{"compound": "monoclinic SbTeSe4", "space_group": "P2/m, #10", "method": "GGA-PBEsol", "remark": "doubtful: the cell and its end members may not have kept one structure", "mixing enthalpy with respect to P2/m SbTe5 and P2/m SbSe5 [meV atom⁻¹]": -43.77}